Simulation summary

HSE06 predicts that La on Zr's site next to Si on Hf's site in HfZrO4 (space group Pc) (polar orthorhombic phase, Hf and Zr in alternate (001) planes, charge 0, spin 1/2, about C1 symmetry) (remark: a lower, rearranged state exists) has a net spin on all the Hf atoms of -0.02 electrons, a net spin on all the La atoms of 0.00 electrons, a net spin on all the O atoms of 1.03 electrons, a net spin on all the Si atoms of 0.00 electrons and a net spin on all the Zr atoms of -0.01 electrons.
DD-PBE0 on HSE06 geometries gives the Nb(Hf)-La(Hf) associate in baddeleyite-type HfO2 (defect charge -1, electron spin 1/2, point symmetry ~C1) a net spin on all the Hf atoms of 0.04 electrons, a net spin on all the La atoms of 0.00 electrons, a net spin on all the Nb atoms of 0.75 electrons and a net spin on all the O atoms of 0.20 electrons.